Calculated properties

tetragonal RhAl2Cu2 in P4/m, #83; LDA+SOC; DOS within ~0.2 eV of E_F 0.400 states/eV per atom